Simulation summary

| compound | space group | system | method | result |
|---|---|---|---|---|
| CrCo₂ | Cmcm, orthorhombic | (010) surface plane, 6.4 Å thick layer | optB86b-vdW+SOC | work function φ 5.28 eV |
| Sr₂UCu₂S₅ | C2/m, monoclinic | (010) surface plane, 3.9 Å thick layer | HSE12 | highest spin magnetic moment among all atomic sites 1.833 μB |
| hexagonal tungsten monocarbide | P6̄m2, hexagonal | rhenium at the tungsten position, substitution level 1/18 | r2SCAN meta-GGA | D(E) averaged from about 0.4 eV below to about 0.4 eV above EF 0.117 states/eV per atom |
| vanadyl difluoride | Pnn2, orthorhombic | - | r2SCAN meta-GGA | highest spin magnetic moment among all atomic sites 0.816 μB |
| Zr2ZnN | R-3m | (11-20) surface, 8.1 Å film | HISS+SOC | work function φ 3.12 eV |
| CuSn₂GaO₄ | C2/m, monoclinic | (100) surface plane, 16.9 Å thick layer | HSE06 hybrid DFT | average nearest-neighbour interatomic distance 1.950 Å; film thickness t from the outermost nuclear positions 16.49 Å; minimum distance between any two atoms 1.860 Å |
| SrCuInSe₃ | Cmcm, orthorhombic | - | PET-OMat-S (machine-learned potential) | θD from elastic constants 153.9 K |
| LaZn2In | Pmma | (001) surface, 23.0 Å film | GAM | D(E) averaged from about 0.2 eV below to about 0.2 eV above EF 0.529 states/eV per atom |